formula, space group, system, method, remark, thin-film resistivity at 295 K and 5 nm thickness [uOhm cm], thin-film resistivity at 295 K and 10 nm thickness [uOhm cm], thin-film resistivity at 295 K and 20 nm thickness [uOhm cm]
Ni₂ScSi₂, I4/mmm, "(001) top surface, current along [100], single crystal with fully diffuse surfaces", r2SCAN + a Boltzmann size-effect model, not checked against measurements; its bulk resistivity comes from a calculation that missed its lab check, 32.6, 27.0, 23.9
tetragonal WSi₂, I4/mmm, "(110) top surface, current in that plane and perpendicular to [1-11], single crystal with fully diffuse surfaces", r2SCAN + a Boltzmann size-effect model, not checked against measurements; its bulk resistivity comes from a calculation that missed its lab check, 45.3, 30.2, 21.5